DFT results

formula; symmetry; system; functional; remark; specific surface energy [J m⁻²]
SrMg2InGe(1 0 0) surface; I4mm; film thickness 6.8 Å; LDA; doubtful: it includes the strain energy of another functional's geometry; 1.03